Simulation summary

Cu_i in trigonal NbLiO3 was studied in r2SCAN with HSE06 band edges (remark: a lower state may be missing; less sure for a partly filled d or f shell; the carriers may be the host's own; a charge may not be stable; the host's gap is unsure; the guest may have taken a host atom's site), where its transition level ε(+4/+3) measured from the VBM equals 0.79 eV and its transition level ε(+4/+3) measured down from the CBM equals 4.24 eV.